crystal; symmetry; system; functional; Bader charge of the Sr atom in charge state -1 [e]
ScAl7N8; Cm; strontium substituting for aluminum, an ordered alloy, on the 2a site with 4 N neighbours at a mean 1.91 Å; r2SCAN; 1.40